With optB88-vdW//r2SCAN+rVV10, we obtain for the reaction C2F3O2* + H* → CHF3 + CO2* at a full inhibitor layer of CF3COOH (bound by CF3COOH + NH2* → C2O2F3* + NH3; 3.4 per nm²) on amorphous Si3N4 with 4.3 NH2 and 4.3 NH per nm² (1.16 nm² cell) (remark: r2SCAN+rVV10 missed its lab check on layers' densities and losses; its edge-sharing tetrahedra may be unusually reactive; one patch of a glass that a learned potential made; the slab has a lower form) a barrier height of 2.75 eV, a reaction energy with products adsorbed of -0.38 eV, a ΔE_rxn to the separated products of 0.15 eV and a product desorption energy of 0.54 eV.
With LAK + Boltzmann transport with a constant mean free path, we obtain for Zr3O [R-3c] (r2SCAN-relaxed structure) (remark: the same calculation in r2SCAN missed its lab check; so anisotropic that a polycrystal's value can lie far from the mean) a Hall carrier concentration n_H at 295 K (from the magnitude of the mean R_H) of 0.920 ×10²² cm⁻³ and a Hall-effect mobility at 295 K per nm of carrier mean free path of 1.87 cm²/(V s).
Calculations on the reaction CH2CN* → CHCN* + H* on W(110) with rev-vdW-DF2 (remark: this method missed its lab check) yield an E_a from the adsorbed reactant of 0.78 eV.
Calculations on a Zn atom (with a share of the trapped electrons; neighbours O at 2.07, 2.07 and 2.15 Å; nearest metal Ga at 2.39 Å; 3.21 Å from the defect) at an O vacancy holding one H (charge -1; as H on metal; the missing O was bonded to 2 Ga and 2 Zn; nearest metals Ga at 1.8 Å, Zn at 2.6 Å, Zn at 2.8 Å, Zn at 3.3 Å and Zn at 3.4 Å) in a-GaZnO (Ga:Zn = 1:2) with r2SCAN ΔSCF (remark: not checked against measurements; a learned potential made the glass; metals trap two of the electrons, and in HSE06 such forms are almost never as stable as charge +1; includes a lasting rearrangement of the glass; without the cell's charged background, about 0.2 eV higher per unit of positive charge) yield a Zn 2p core-level shift (CLS) from the mean Zn binding energy in the pristine film of -0.29 eV.
With PBEsol, we obtain for boron-doped wurtzite AlN (25% of cation sites) (σ = 0, single SQS configuration, Al36B12N48) a longitudinal acoustic velocity along c (open circuit) of 10.90 km/s.
With PBEsol, we obtain for amorphous Ir65N35 (melt-quenched) (remark: some light atoms bonded to each other; partly a metal with trapped N2 molecules; its elements have begun to separate, so it may depend on the cell's size; not fully relaxed; a learned potential made the glass) a closest N···N contact of 1.11 Å, a min. N-to-Ir NN distance of 1.75 Å and a closest Ir···Ir contact of 2.45 Å.
Calculations on one bismuth atom on an unsupported 1T-ZrS2 monolayer with two sulfur vacancies, one on each side, at the closest possible distance with r2SCAN+rVV10 (remark: this method missed its lab check; may not be converged; the empty opening is metastable) yield an adsorption energy at the most stable site, relative to the isolated atom (positive = bound) of 3.35 eV, a transition-state energy relative to the isolated atom, for passage through the sheet of -1.35 eV, an energy change on moving one Bi atom from the bulk to its most stable site of -0.80 eV, an energy at the through-sheet saddle point with respect to bulk bismuth of 1.20 eV, a relative energy of the deepest site (zero: adatom on pristine sheet) of -2.90 eV and an energy at the through-sheet saddle point with respect to an adatom on the defect-free sheet of -0.90 eV.
With r2SCAN+rVV10, we obtain for the reaction Cl(g) → Cl(surface) on Cl-adsorbed RuAl(110) (θ = 4.0 Cl/nm², initially adsorbate-free surface) (surface area of 1.00 nm² per cell) (remark: this method missed its lab check; r2SCAN+rVV10's magnetism here may be an artefact) a mean energy of reaction for building up this coverage from zero of -3.87 eV.
Calculations on the gas-phase reaction Ru(acac)2(CO)2 + NH3 → Ru(NH2)(acac)(CO)2 + Hacac (acac: acetylacetonato) with ωB97M-V//PBE0-D3(BJ) (remark: not checked against measurements) yield a ΔrH(298 K) of 146.6 kJ mol⁻¹, a reaction Gibbs energy, Δ_rG, at T = 298 K and p = 1 bar of 128 kJ mol⁻¹, a reaction Gibbs energy, Δ_rG, at T = 500 K and p = 1 bar of 113 kJ mol⁻¹ and a reaction Gibbs energy, Δ_rG, at T = 700 K and p = 1 bar of 98 kJ mol⁻¹.
Calculations on the reaction Ni(iPr-dad)2(g) + 2 SiH3N(CH3)2(g) → NiSi2(s) + iPr-dad(g) + CH3CHCH2(g) + 5/3 CH2CCH2(g) + 4 HCN(g) + 26/3 H2(g) (iPr-dad: 1,4-diisopropyl-1,4-diazabutadiene) with RPBE//rev-vdW-DF2 (remark: this method missed its lab check, putting depositions too far uphill) yield a reaction energy (electronic) of 8.79 eV, a reaction Gibbs energy at 200 °C with all gaseous species at partial pressures of 1 bar of -2.23 eV, a reaction Gibbs energy at 300 °C with all gaseous species at partial pressures of 1 bar of -4.13 eV and a reaction Gibbs energy at 400 °C with all gaseous species at partial pressures of 1 bar of -6.04 eV.
With r2SCAN+rVV10 on r2SCAN geometries, we obtain for the recoil ejection of CuCl from the surface of pristine Cu(111) after an uptake of 1.5 Cl atoms nm⁻² (kick along the outward normal to the group CuCl as a whole with ligands that it shared with its neighbours, which has 9 Cu-Cu and 2 Cl-Cu bonds to the surface and whose Cu lies 1.84 Å below the highest atom, 0.66 nm² cell at 0 K) (remark: the same calculation in r2SCAN missed its lab check on differences between elements' cohesive energies) an unrelaxed binding energy of CuCl (cost of removal as a neutral unit, all atoms fixed) of 5.31 eV.
Calculations on Ni(CH2CCH2)Cp adsorbed on Ni-terminated δ-Ni2Si(100) (axes b < a < c) with RPBE//rev-vdW-DF2 (remark: the same calculation in rev-vdW-DF2 missed its lab check) yield an E_form (ref. Ni(s), CH4(g), H2(g)) of 10.02 eV.
With r2SCAN, we obtain for an O atom (bonded to 1 In and 3 Zn; 3.35 Å from the defect) at interstitial H (charge +1; as a hydroxyl; nearest metals Zn at 2.3 Å, Zn at 2.6 Å, Zn at 2.6 Å, Zn at 2.7 Å and Ga at 2.8 Å) in glassy InGaZnO4 (remark: such values missed their lab check; a learned potential made the glass) a ¹⁷O C_Q of 3.48 MHz and an asymmetry η_Q of the quadrupole coupling tensor of 0.85.
Calculations on the gas-phase abstraction reaction of SnCl4 with SiH3 to give SnCl3 and SiH3Cl with transition-state theory with Eckart tunneling on ωB97M-V//ωB97X-D3(BJ) (remark: overstated, as the saddle lies below the reactants) yield a log10 of the high-pressure-limit rate constant (cm³ molecule⁻¹ s⁻¹) at 100 °C of -14.1, a log10 of the high-pressure-limit rate constant (cm³ molecule⁻¹ s⁻¹) at 200 °C of -13.8, a log10 of the high-pressure-limit rate constant (cm³ molecule⁻¹ s⁻¹) at 300 °C of -13.6 and a log10 of the high-pressure-limit rate constant (cm³ molecule⁻¹ s⁻¹) at 400 °C of -13.5.
With PBEsol (partly with r2SCAN force constants) + T-matrix and Boltzmann transport, we obtain for the Ni_C defect in 4H-SiC (4H polytype, Ni displaced from the quasi-cubic C site into a vacancy-interstitial-like configuration, q = +2, defect density 1e20 cm^-3, without phonon-carrier scattering) (remark: the same calculation in r2SCAN missed its lab check on dopants that give free carriers; the defect's scattering is probably a little low; from a small supercell, whose images affect the defect strongly) an average phonon-defect scattering rate at 2 THz due to force-constant changes only of 0.93 ns⁻¹, an average phonon-defect scattering rate at 3 THz due to force-constant changes only of 9.7 ns⁻¹, an average phonon-defect scattering rate at 4 THz due to force-constant changes only of 150 ns⁻¹, an average phonon-defect scattering rate at 6 THz due to force-constant changes only of 100 ns⁻¹, an average phonon-defect scattering rate at 8 THz due to force-constant changes only of 130 ns⁻¹ and an average phonon-defect scattering rate at 12 THz due to force-constant changes only of 140 ns⁻¹.
Calculations on a •N=Si2 center near the interface of Si4O5N2 on Si(001) (4.6 Å into the amorphous Si4O5N2 from interface 2, total charge 0, reaction: N-H + H′2 → N-H′ + HH′) with RPBE (remark: one path at one site in one model; the reactants have a lower arrangement; not checked against measurements) yield an E_a,fwd of 2.94 eV and an energy change of the reaction (products minus reactants) of 0.00 eV.
With r2SCAN+rVV10, we obtain for an isolated slab with 4 metal-atom layers built from bulk ferroelectric Pca21 HfO2 in the (001) orientation (c-axis polarization, 26 Å² cell, 2 H2O added to each surface, 1 H⁺ relocated from the positively poled to the negatively poled surface) (remark: not checked against measurements; sensitive to the arrangement of H; the k-mesh can miss a band edge) an E_ea relative to the bulk conduction-band edge (positively polarised face) of 1.08 eV and a bulk-referenced electron affinity (negative polarization face) of 0.52 eV.
With scalar-relativistic LDA, we obtain for a free pair of neutral strontium and molybdenum atoms (lowest-lying state found, measured from the free-atom dissociation limit) (remark: not checked against measurements; the basis may hold a barely bound electron too tightly) a pair potential V(r) at r = 0.35 Å of 6558.9 eV.
Calculations on a free pair of neutral helium and arsenic atoms (lowest-lying state found, measured from the free-atom dissociation limit) with scalar-relativistic PBE0 (remark: not checked against measurements) yield a pair potential V(r) at r = 0.3 Å of 553.8 eV, a pair potential V(r) at r = 0.35 Å of 384.4 eV, a pair potential V(r) at r = 0.4 Å of 279.1 eV, a pair potential V(r) at r = 0.45 Å of 209.2 eV, a pair potential V(r) at r = 0.5 Å of 159.6 eV and a pair potential V(r) at r = 0.6 Å of 94.84 eV.
Calculations on the Zr_i defect in Si (spin-polarized, total moment 2 μB at charge state +2 and 3 μB at charge state +1) with HISS (remark: the spin is unsure; such values missed their lab check) yield an emission linewidth at 0 K for electron capture by the +2 charge state of 0.11 eV and a full width at half maximum of the emission band at 0 K for hole capture at charge +1 of 0.12 eV.
With RPBE on rescaled rev-vdW-DF2 geometries, we obtain for Ta in place of one Mo atom 0.6 Å below the Si-terminated Mo3Si(110) surface (remark: the same calculation in rev-vdW-DF2 missed its lab check on pure metals) an E_f(Ta_Mo) with respect to solid Ta and Mo of -0.45 eV and a ΔE_seg (this site minus the equivalent site at 4.1 Å depth) of -0.30 eV.
With rev-vdW-DF2//r2SCAN+rVV10, we obtain for the reaction [C6H6N]* + MoCl5 → Cl* + [C6H6N]MoCl4 at a full inhibitor layer of aniline (bound by aniline → C6H6N* + ½ H2; 4.5 per nm²) on bare TiN(100) surface (A = 1.78 nm² per cell) (remark: not checked against measurements; other bonds change too) a ΔE_rxn (separated reactants → separated products) of -0.37 eV.
Calculations on missing O atom near the interface of amorphous Al2O3 with amorphous SiO2 (3-coordinated site (all Al) in amorphous Al2O3, 2.1 Å away from interface 2) with HSE06 (remark: one site in one model; a metastable level; includes a wider rearrangement of the stack; not converged with the cell's size; a lower structure may be missing; this method missed its lab check) yield an ε(+2/+1) − E_VBM, a-Al2O3 of 3.72 eV, an E_C − E_t (+2/+1, a-Al2O3) of 1.72 eV, an ε(+2/+1) − E_VBM, a-SiO2 of 4.20 eV and an E_C − E_t (+2/+1, a-SiO2) of 3.27 eV.
With PBE0-D3(BJ)//ωB97X-D3(BJ), we obtain for dissociative ionization of gas-phase CFBrI by electron impact to give CFI⁺ + Br + 2e⁻ (remark: not checked against measurements) a 0 K thermochemical limit for the reaction of 11.45 eV.